1. MgO₆RaSrW (F4̄3m): DFT-r2SCAN theoretical Eg (direct) 3.38 eV, theoretical E_gap with SO coupling 3.31 eV